monoclinic (P21/c) ZrO₂ with Se on 3.12% of the anion sites, no applied stress or strain, modeled with a Zr₃₂O₆₂Se₂ cell / HSE06 hybrid DFT (remark: not checked against measurements) / shortest lattice parameter of the pseudocubic cell: 5.180 Å / intermediate pseudocubic lattice constant: 5.276 Å / maximum pseudocubic lattice parameter: 5.282 Å
P21/c monoclinic phase of ZrO₂ with Al dopants on 3.12% of cation sites and V co-dopants on 3.12%, zero pressure, one Zr₃₀AlVO₆₄ SQS / DFT (PBEsol) (remark: not checked against measurements) / shortest lattice parameter of the pseudocubic cell: 5.115 Å / intermediate pseudocubic lattice constant: 5.162 Å / maximum pseudocubic lattice parameter: 5.315 Å
polar orthorhombic (Pca21) ZrO₂ with Ba on 6.25% of the cation sites and compensating vacancies on 3.12% of the O sites, εxx = εyy = -2% referred to the polar phase's (001) plane, this phase's own lowest-energy orientation, one SQS realization, Zr₃₀Ba₂O₆₂ / DFT (PBEsol) (remark: not checked against measurements) / shortest lattice parameter of the pseudocubic cell: 4.948 Å / intermediate pseudocubic lattice constant: 5.193 Å / maximum pseudocubic lattice parameter: 5.321 Å
monoclinic Hf₀.₅Zr₀.₅O₂, space group P21/c, doped with terbium (18.8% of cation sites) and containing 4.69% compensating oxygen vacancies, zero pressure, one Hf₁₃Zr₁₃Tb₆O₆₁ SQS / DFT-LDA (remark: not checked against measurements) / shortest lattice parameter of the pseudocubic cell: 5.147 Å / intermediate pseudocubic lattice constant: 5.179 Å / maximum pseudocubic lattice parameter: 5.277 Å
orthorhombic antipolar Hf₀.₅Zr₀.₅O₂ (space group No. 61, Pbca) containing strontium on 3.12% of its cation sites and charge-balancing oxygen vacancies on 1.56% of its O sites, εxx = εyy = -1% referred to the polar phase's (111) plane, this phase's own lowest-energy orientation, one SQS realization, Zr₁₆Hf₁₅SrO₆₃ / r2SCAN+rVV10 (remark: not checked against measurements) / shortest lattice parameter of the pseudocubic cell: 5.011 Å / intermediate pseudocubic lattice constant: 5.077 Å / maximum pseudocubic lattice parameter: 5.236 Å
P21/c monoclinic phase of ZrO₂ with Ge dopants on 6.25% of cation sites and Ti co-dopants on 6.25%, zero pressure, one Zr₂₈Ge₂Ti₂O₆₄ SQS / DFT-LDA (remark: not checked against measurements) / shortest lattice parameter of the pseudocubic cell: 5.051 Å / intermediate pseudocubic lattice constant: 5.113 Å / maximum pseudocubic lattice parameter: 5.247 Å
barium and niobium co-doped tetragonal-phase Hf₀.₅Zr₀.₅O₂ (P42/nmc), at 6.25% and 12.5% of cation sites, respectively, zero pressure, one Hf₁₃Zr₁₃Nb₄Ba₂O₆₄ SQS / r2SCAN meta-GGA (remark: not checked against measurements; the tetragonal cell is distorted, and is tetragonal only on average) / shortest lattice parameter of the pseudocubic cell: 5.110 Å / intermediate pseudocubic lattice constant: 5.164 Å / maximum pseudocubic lattice parameter: 5.403 Å
monoclinic HfO₂, space group P21/c, doped with barium (6.25% of cation sites) and containing 3.12% compensating oxygen vacancies, εxx = εyy = +2% referred to the polar phase's (111) plane, this phase's own lowest-energy orientation, one SQS realization, Hf₃₀Ba₂O₆₂ / DFT (PBEsol) (remark: not checked against measurements; the monoclinic phase is strongly distorted) / shortest lattice parameter of the pseudocubic cell: 5.100 Å / intermediate pseudocubic lattice constant: 5.209 Å / maximum pseudocubic lattice parameter: 5.433 Å
aluminum and tungsten co-doped o-HfO₂ (Pbcn), dopant contents 12.5% Al and 6.25% W of cation sites, zero pressure, one Hf₂₆Al₄W₂O₆₄ SQS / r2SCAN+rVV10 (remark: not checked against measurements) / shortest lattice parameter of the pseudocubic cell: 4.833 Å / intermediate pseudocubic lattice constant: 5.130 Å / maximum pseudocubic lattice parameter: 5.654 Å
orthorhombic antipolar ZrO₂ (space group No. 61, Pbca) containing neodymium on 6.25% of its cation sites and charge-balancing oxygen vacancies on 1.56% of its O sites, εxx = εyy = 0% referred to the polar phase's (001) plane, this phase's own lowest-energy orientation, one SQS realization, Zr₃₀Nd₂O₆₃ / r2SCAN+rVV10 (remark: not checked against measurements) / shortest lattice parameter of the pseudocubic cell: 5.083 Å / intermediate pseudocubic lattice constant: 5.108 Å / maximum pseudocubic lattice parameter: 5.295 Å
calcium and tungsten co-doped tetragonal-phase Hf₀.₅Zr₀.₅O₂ (P42/nmc), at 3.12% and 3.12% of cation sites, respectively, zero pressure, one Hf₁₅Zr₁₅CaWO₆₄ SQS / r2SCAN+rVV10 (remark: not checked against measurements) / shortest lattice parameter of the pseudocubic cell: 5.070 Å / intermediate pseudocubic lattice constant: 5.080 Å / maximum pseudocubic lattice parameter: 5.193 Å
lanthanum and tantalum co-doped ZrO₂, antipolar orthorhombic phase (Pbca), at 6.25% and 6.25% of cation sites, respectively, εxx = εyy = +2% referred to the polar phase's (001) plane, this phase's own lowest-energy orientation, one SQS realization, Zr₂₈La₂Ta₂O₆₄ / r2SCAN meta-GGA (remark: not checked against measurements) / shortest lattice parameter of the pseudocubic cell: 4.996 Å / intermediate pseudocubic lattice constant: 5.210 Å / maximum pseudocubic lattice parameter: 5.415 Å
Hf₀.₅Zr₀.₅O₂:Sn (Pca2₁, Sn on 6.25% of cation sites), εxx = εyy = -2% referred to the polar phase's (001) plane, this phase's own lowest-energy orientation, one SQS realization, Hf₁₅Zr₁₅Sn₂O₆₄ / DFT (PBEsol) (remark: not checked against measurements) / shortest lattice parameter of the pseudocubic cell: 4.932 Å / intermediate pseudocubic lattice constant: 5.143 Å / maximum pseudocubic lattice parameter: 5.267 Å
polar orthorhombic (Pca21) HfO₂ with Y on 12.5% of the cation sites and compensating vacancies on 3.12% of the O sites, εxx = εyy = -2% referred to the polar phase's (001) plane, this phase's own lowest-energy orientation, one SQS realization, Hf₂₈Y₄O₆₂ / r2SCAN meta-GGA (remark: not checked against measurements) / shortest lattice parameter of the pseudocubic cell: 4.967 Å / intermediate pseudocubic lattice constant: 5.156 Å / maximum pseudocubic lattice parameter: 5.296 Å
antipolar orthorhombic (Pbca) ZrO2 with Al on 12.5% of the cation sites and compensating vacancies on 3.12% of the O sites, with the dopants filling adjacent cation planes in turn, normal to the polar phase's b axis, stress-free, Zr28Al4O62 cell / r2SCAN+rVV10 (remark: not checked against measurements) / shortest lattice parameter of the pseudocubic cell: 4.972 Å / intermediate pseudocubic lattice constant: 5.050 Å / maximum pseudocubic lattice parameter: 5.222 Å
Mg-doped monoclinic ZrO₂ (P21/c) with 3.12% of cation sites doped, charge-compensating O vacancies on 1.56% of O sites and uncompensated O vacancies on a further 3.12%, zero pressure, one Zr₃₁MgO₆₁ SQS / r2SCAN meta-GGA (remark: not checked against measurements) / shortest lattice parameter of the pseudocubic cell: 5.157 Å / intermediate pseudocubic lattice constant: 5.201 Å / maximum pseudocubic lattice parameter: 5.327 Å
polar orthorhombic (Pca21) ZrO₂ with Sc on 12.5% of the cation sites and compensating vacancies on 3.12% of the O sites, εxx = εyy = 0% referred to the polar phase's (001) plane, this phase's own lowest-energy orientation, one SQS realization, Zr₂₈Sc₄O₆₂ / DFT (PBEsol) (remark: not checked against measurements) / shortest lattice parameter of the pseudocubic cell: 5.053 Å / intermediate pseudocubic lattice constant: 5.090 Å / maximum pseudocubic lattice parameter: 5.218 Å
tetragonal (P42/nmc) HfO₂ doped with Sr on 3.12% of the cation sites, with compensating vacancies on 1.56% and uncompensated vacancies on 3.12% of the O sites, zero pressure, one Hf₃₁SrO₆₁ SQS / HSE06 hybrid DFT (remark: not checked against measurements; the tetragonal cell is distorted, and is tetragonal only on average) / shortest lattice parameter of the pseudocubic cell: 5.084 Å / intermediate pseudocubic lattice constant: 5.094 Å / maximum pseudocubic lattice parameter: 5.157 Å
strontium and niobium co-doped HfO₂, antipolar orthorhombic phase (Pbca), at 3.12% and 6.25% of cation sites, respectively, zero pressure, one Hf₂₉Nb₂SrO₆₄ SQS / DFT-LDA (remark: not checked against measurements) / shortest lattice parameter of the pseudocubic cell: 4.957 Å / intermediate pseudocubic lattice constant: 5.011 Å / maximum pseudocubic lattice parameter: 5.183 Å
polar orthorhombic (Pca21) Hf₀.₅Zr₀.₅O₂ with Ba on 3.12% of the cation sites and compensating vacancies on 1.56% of the O sites, εxx = εyy = -1% referred to the polar phase's (111) plane, this phase's own lowest-energy orientation, one SQS realization, Zr₁₆Hf₁₅BaO₆₃ / r2SCAN meta-GGA (remark: not checked against measurements) / shortest lattice parameter of the pseudocubic cell: 5.038 Å / intermediate pseudocubic lattice constant: 5.086 Å / maximum pseudocubic lattice parameter: 5.262 Å
Pbca Hf₀.₅Zr₀.₅O₂ doped with 6.25% La on the cation sublattice, with 1.56% charge-compensating plus 1.56% uncompensated vacancies on the O sublattice, zero pressure, one Hf₁₅Zr₁₅La₂O₆₂ SQS / DFT-LDA (remark: not checked against measurements) / shortest lattice parameter of the pseudocubic cell: 4.987 Å / intermediate pseudocubic lattice constant: 5.051 Å / maximum pseudocubic lattice parameter: 5.217 Å
barium and niobium co-doped ZrO₂, antipolar orthorhombic phase (Pbca), at 3.12% and 6.25% of cation sites, respectively, zero pressure, one Zr₂₉Nb₂BaO₆₄ SQS / r2SCAN+rVV10 (remark: not checked against measurements) / shortest lattice parameter of the pseudocubic cell: 5.045 Å / intermediate pseudocubic lattice constant: 5.102 Å / maximum pseudocubic lattice parameter: 5.273 Å
P21/c monoclinic phase of Hf₀.₅Zr₀.₅O₂ with Ca dopants on 6.25% of cation sites and Ta co-dopants on 12.5%, zero pressure, one Hf₁₃Zr₁₃Ta₄Ca₂O₆₄ SQS / r2SCAN+rVV10 (remark: not checked against measurements) / shortest lattice parameter of the pseudocubic cell: 5.107 Å / intermediate pseudocubic lattice constant: 5.203 Å / maximum pseudocubic lattice parameter: 5.268 Å
Hf₀.₅Zr₀.₅O₂:Ti (Pca2₁, Ti on 12.5% of cation sites), εxx = εyy = 0% referred to the polar phase's (001) plane, this phase's own lowest-energy orientation, one SQS realization, Hf₁₄Zr₁₄Ti₄O₆₄ / DFT-LDA (remark: not checked against measurements) / shortest lattice parameter of the pseudocubic cell: 4.953 Å / intermediate pseudocubic lattice constant: 4.983 Å / maximum pseudocubic lattice parameter: 5.171 Å